Rb2SBr4 (space group I4/mmm) / DFT-LDA / me*: 0.55 mₑ
AlInCu2Se4 (space group I-42m) / DFT (r2SCAN) / me*: 0.09 mₑ
Cs3Li3P2 (space group R-3m) / DFT (PBEsol) / me*: 0.22 mₑ
Al2CuAgSe4 (space group I-42m) / DFT (r2SCAN) / me*: 0.16 mₑ
KSc2NbO6 (space group R3) / DFT (r2SCAN) (remark: doubtful) / me*: 3.46 mₑ
AgLuFr2I3Br3 (space group Fmm2) / DFT (PBEsol) / me*: 0.23 mₑ
In4S4TeSe (space group Imm2) / DFT (r2SCAN) / me*: 0.26 mₑ
Mg3HgS4 (space group P-43m) / EV93 / me*: 0.27 mₑ
InSbTeSSe (space group Pm) / r²SCAN+D3(BJ) / me*: 0.20 mₑ
HfNa2F6 (space group P-31m) / rMS-RPBEl / me*: 0.60 mₑ
OsYNaH6 (space group F-43m) / DFT-LDA / me*: 0.64 mₑ
InCa2O3F (space group P4/nmm) / DFT (r2SCAN) / me*: 0.40 mₑ